gallium vacancy near the interface of HfO2 with the (110) surface of GaAs, 1.1 Å into the GaAs from interface 2, the lower (110) face of GaAs against HfO2, site bonded to 3 As + 1 O
functional: HISS
remark: one site in one model; one charge is only metastable; includes a wider rearrangement of the stack; the defect moves or rebonds away from this site; not converged with the cell's size; the same calculation in HSE06 missed its lab check
transition level above valence band of GaAs (-1/-2): 1.78 eV